A germanium dopant on a silicon site neighboring a carbon dopant on a silicon site in β-silicon nitride (space group #176) (charge state 0, Cs symmetry) was studied in r2SCAN meta-GGA, where its interatomic distance d_C–N from the defect C, averaged over 4 adjacent N atoms equals 1.533 Å and its total magnetic moment (spin contribution) equals 0 μ_B.